With r2SCAN, we obtain for rhombohedral Ba$_2$NiRhGa$_6$ (#166) a colour parameter L* of 80, a CIELAB a* of 1, a CIELAB b* (+ yellow, − blue) of 1 and a C* of 2.

Calculations on tetragonal Cu$_2$HgSiSe$_4$ (#121) with r2SCAN shifted to the HSE06 gap yield a calculated E$_{onset}$ − E$_g$ of 0.03 eV, a threshold energy for direct absorption of 10 per micrometer of 1.93 eV, a direct optical absorption coefficient α at λ = 589 nm of 12 per μm and an ideal solar conversion efficiency of a 0.5 micron thick PV cell without phonon-assisted absorption of 29.7 %.

Calculations on monoclinic InSbF$_4$ (#14) with r2SCAN+rVV10 yield a Sb–F nearest-neighbor distance of 1.95 Å and an In–F nearest-neighbor distance of 2.42 Å.

With r2SCAN shifted to the HSE06 gap, we obtain for rhombohedral Ca$_2$Hf$_7$O$_{16}$ (#148) a threshold energy for direct absorption of 1 per micrometer of 6.20 eV, a calculated E$_{onset}$ − E$_g$ of 0.23 eV, a threshold energy for direct absorption of 10 per micrometer of 6.57 eV, a direct optical absorption coefficient α at λ = 589 nm of 0.00 per μm and an ideal solar conversion efficiency of a 0.5 micron thick PV cell without phonon-assisted absorption of 0.0 %.

With r2SCAN, we obtain for BaMgIn (P4/nmm) a product of resistivity and electron mean free path along the least favourable axis of 243 ×10⁻¹⁶ Ω m².

Calculations on trigonal FrK$_2$Yb(PO$_4$)$_2$ (#164) with r2SCAN yield a mean atoms-in-molecules (AIM) charge on Fr of 0.90 e, a mean atoms-in-molecules (AIM) charge on K of 0.87 e, a mean atoms-in-molecules (AIM) charge on Yb of 2.26 e, a mean atoms-in-molecules (AIM) charge on P of 3.86 e and a mean atoms-in-molecules (AIM) charge on O of -1.58 e.

With r2SCAN, we obtain for Sc8CoAg2 (C2/m) a Curie point temperature of 103 K, a magnetic transition temperature from mean-field theory (MFT) of 143 K, a Weiss temperature of 143 K and an energy width of the spin-wave spectrum of 141 meV.

Calculations on tetragonal HfPd$_4$Pt$_4$ (#139) with r2SCAN yield a σ$_{abs}$/V for a small spherical nanoparticle in water at λ = 400–700 nm of 14 μm²/μm³ and a σ$_{abs}$/V for a small spherical nanoparticle in water at λ = 700–1350 nm of 4.3 μm²/μm³.